Calculated properties

A C atom (bonded to 3 H and C; one of 6 alike) of intact adsorbed SiH2(NHtBu)2 on bare CoSi2(111), ending in a Si-Co-Si trilayer (coverage 0.91 per nm²) was studied in RPBE ΔSCF on r2SCAN+rVV10 geometries (remark: not checked against measurements; at best metastable, as a reacted form is lower), where its core-level C 1s binding-energy shift (relative to C bonded to 3 H and C in gaseous SiH2(NHtBu)2, after adding the adsorbate-free surface's work function) equals -0.56 eV. Within r2SCAN+rVV10, polar orthorhombic (Pca21) Hf0.5Zr0.5O2 with Zn on 3.12% of the cation sites and compensating vacancies on 1.56% of the O sites ((001) film at -2% biaxial strain, one quasi-random Zr16Hf15ZnO63 cell, uniform polarization reversal with oxygen crossing the cation planes, through Pbcm) is found to have a mean anion displacement relative to the cations of 0.686 Å and a path-averaged effective charge of an anion of -1.95 e. Within HSE06 ΔSCF on r2SCAN+rVV10 geometries, a Cl atom (in Cl3Ti; bonded to Ti, and to Ti of the surface; one of 2 alike) of the adsorbed product of the step TiCl4 → TiCl3* + Cl* on bare (110) surface of rutile TiO2 (surface concentration Γ = 0.87 nm⁻²) (remark: its lab check passed, but had no case like this; the product may have lower forms) is found to have a BE(Cl 2p3/2) relative to E_vac of the surface prior to adsorption (single-line experimental calibration) of 204.19 eV. cubic platinum dialuminide [Fm-3m] (CaF2-type, under uniaxial tensile stress along [211]) was studied in DFT (PBEsol), where its tensile Cauchy stress σ at a strain of 1% equals 1.17 GPa, its tensile Cauchy stress σ at a strain of 2.5% equals 2.87 GPa, its tensile Cauchy stress σ at a strain of 5% equals 5.63 GPa and its tensile Cauchy stress σ at a strain of 6.2% equals 6.54 GPa.